{"formula": "Sn₃PbSe₄", "sg": "Pm3̄m", "xc": "r2SCAN+rVV10", "mixing energy relative to PbSe and SnSe in the Fm3̄m structure [meV per atom]": 6.171}